## clean Si(001)-(2×1) apart from the reaction site, reaction Si2H5* → SiH(SiH3)* + H* (decomposition of an adsorbed fragment; the group's H moves to a surface Si atom that is two bonds from its site, and its Si atom bonds to a surface Si atom that is two bonds from its site) at the two atoms of one dimer (Si-Si2H5 and Si-H), in-plane supercell area 2.36 nm²
r2SCAN+rVV10 results
remark: this method missed its lab check on barriers; a bare dimer is flat rather than buckled in some state; a lower path may exist; other bonds change too
activation energy: 1.01 eV
reverse activation energy: 1.68 eV

## hydroxylated (0001) surface of α-quartz SiO2 with 9.7 geminal silanol groups nm⁻², etch step (*O)2SiF2 + HF(g) + H2O(g) → (*O)SiF3 + *OH + H2O(g) (HF breaking the Si-O back bond, with H2O as the proton's relay), 1.44 nm² slab cell
ωB97M-V//r2SCAN+rVV10 with a CCSD(T) cluster correction results
remark: r2SCAN+rVV10 missed its lab check on barriers; a higher saddle may lie on the way; a lower path may exist; the saddle covers only a later part of the step
activation energy from the adsorbed state: 1.27 eV
E_TS relative to the separated reactants: 0.10 eV

## H-terminated Ge(110) except at the reaction site, reaction SnH4(g) → SnH3* + H* (dissociative adsorption) at two bonded surface atoms (bare Ge and bare Ge), in-plane supercell area 1.36 nm²
r2SCAN+rVV10 results
remark: this method missed its lab check on barriers
activation energy from the adsorbed state: 0.32 eV
TS energy vs. separated reactants: -0.16 eV
reverse activation energy: 1.85 eV
effective energy barrier (largest climb from any state to any later state on the path): 0.32 eV

## Cu native-oxide surrogate, Cu2O(100) with 5.6 bridging OH per square nanometer, reaction Ru(EtCp)(NC4H4) → Ru(NC4H4)* + EtCp* (Ru(EtCp)(NC4H4) = (ethylcyclopentadienyl)(pyrrolyl)ruthenium), in-plane cell area 1.43 nm²
r2SCAN+rVV10 results
remark: this method missed its lab check on barriers
activation barrier from the adsorbed state: 3.42 eV
apparent activation energy relative to the separated reactants: 2.25 eV

## amorphous Ta2O5, reaction Ta-O + HF → Ta-F + H-O of one molecule with one Ta-O bond, at the bond with the lowest transition state found
rev-vdW-DF2 on r2SCAN+rVV10 geometries results
remark: barely checked against measurements; a learned potential made the glass; probably about 0.2 eV too low, to judge by coupled cluster on molecules; the search is unsure in glasses with a metal; the molecule may have easier ways to react; the attacked bond doesn't fully break; includes the molecule's move from another atom, where it may react more easily
transition-state energy above the molecule's lowest state beside the bond: 0.04 eV

## clean Ru(0001), reaction Hf(OiPr)4 → Hf(OiPr)3* + OiPr* (Hf(OiPr)4 = tetraisopropoxohafnium), in-plane cell area 1.57 nm²
RPBE//r2SCAN+rVV10 results
remark: r2SCAN+rVV10 missed its lab check on barriers; the saddle may be that of another motion
activation barrier from the adsorbed state: 0.32 eV
apparent activation energy relative to the separated reactants: 1.30 eV

## a-Al2O3 (7.2 OH/nm²), reaction C6H5S* + H* → PhSH at a full inhibitor layer of benzenethiol (bound by PhSH + OH* → C6H5S* + H2O; 2.7 per nm²), in-plane cell area 1.11 nm²
r2SCAN+rVV10 results
remark: this method missed its lab check on layers' densities and losses; one patch of a glass that a learned potential made; the reference surface relaxed to a lower form; the slab has a lower form
activation barrier: 0.30 eV
reaction energy ΔE, products in the adsorbed state: -0.14 eV

## bare CoSi2(111) slab with a Si-Co-Si top trilayer, reaction MoO2Cl2 → MoOCl2* + O*, in-plane cell area 1.10 nm²
RPBE//r2SCAN+rVV10 results
remark: r2SCAN+rVV10 missed its lab check on barriers; a higher saddle may lie on the way; other bonds change too; the adsorbed molecule has a nearly broken bond
activation barrier from the adsorbed state: 0.78 eV

## Si0.5Ge0.5(100)(2×1) with two H per dimer (one on each atom), etch step (*Ge)(*GeH)(*Si)Si(OH) + H2O(g) → (*Ge)(*Si)Si(OH)2 + *GeH2 (H2O breaking the Si-Ge dimer bond), reacting Si initially bonded to O (1.66 Å), Si (2.36 Å), Ge (2.40 Å) and Ge (2.46 Å), breaking the 2.46 Å bond, cell area 1.22 nm²
RPBE//r2SCAN+rVV10 results
remark: r2SCAN+rVV10 missed its lab check on barriers; one random arrangement of the alloy
activation energy from the adsorbed state: 1.44 eV
E_TS (relative to separated reactants): 1.26 eV
reverse activation energy: 1.63 eV

## bare TiN(100), reaction Ru(dmbd)(CO)3 → Ru(dmbd)(CO)2* + CO* (Ru(dmbd)(CO)3 = tricarbonyl(2,3-dimethylbutadiene)ruthenium) at a full inhibitor layer of acetylacetone (enol) (bound by Hacac → C5H7O2* + ½ H2; 3.4 per nm²), 1.78 nm² cell
optB88-vdW//r2SCAN+rVV10 results
remark: not checked against measurements; from a constrained structure, not a true saddle; its electronic state is in doubt
activation barrier from the adsorbed state: 3.85 eV

## clean Mo(110), reaction TiCl2* → TiCl* + Cl* (further dissociation; following TiCl4 → TiCl3* + Cl* and then TiCl3* → TiCl2* + Cl*; the grafted Ti is bonded to four Mo of the surface), in-plane supercell area 1.12 nm²
r2SCAN+rVV10 results
remark: not checked against measurements
activation energy relative to the initial point of the path: 0.42 eV
reverse activation energy: 0.00 eV

## β-Si3N4(0001) with mixed OH/NH termination (6.0 and 6.0 groups per nm², respectively), reaction O-H* + HfI4 → O-HfI3* + HI, in-plane cell area 1.50 nm²
HSE06-D3(BJ)//r2SCAN+rVV10 results
remark: r2SCAN+rVV10 missed its lab check on barriers; a lower path may exist; includes a surface proton's move; the slab has a lower form
activation barrier from the adsorbed state: 1.79 eV

## phosphosilicate glass with one P to eight Si (modelled as Si32P4O74), reaction Si-O + HBr → Si-Br + H-O of one molecule with one Si-O bond, at the bond with the lowest transition state found
r2SCAN+rVV10 results
remark: barely checked against measurements; the glass is a bond-switching model; probably about 0.2 eV too low, to judge by coupled cluster on molecules
transition-state energy above the molecule's lowest state beside the bond: 0.87 eV